Simulation summary

hydroxylated w-ZnO(0001) with a bridging OH coverage of 5.6 nm⁻², surface Zn atom (bonded to 4 O, and to O of the adsorbate; 1.1 Å below the adsorbate-free surface's top heavy atom; one of 2 alike) beside the adsorbed product of the step OH* + EtOH → OEt* + H2O, adsorbate coverage of 0.92 per nm² by r2SCAN+rVV10 (remark: the slab has an unscreened polarization field; the product may have lower forms) => shortest Zn–O bond length 1.98 angstrom, longest Zn–O bond length 2.21 angstrom, r(Zn_surf–O_ads) 2.21 angstrom